Within PBEsol, ScTaP2 (R-3m) (remark: without LO-TO splitting) is found to have a highest phonon wavenumber at q = 0 (without LO–TO splitting) of 375 cm^-1.
Within PBEsol, tetragonal HfTi₅C₃N₃ (P4mm) is found to have a density of states N(E) averaged over approximately EF ± 0.4 eV of 0.317 states/eV per atom, a G_VRH of 198.2 GPa, a modulus of elasticity (Hill average) of 479.4 GPa, a single-crystal elastic constant C11 of 522.2 GPa, a single-crystal elastic constant C12 of 165.3 GPa and a single-crystal elastic constant C13 of 128.2 GPa.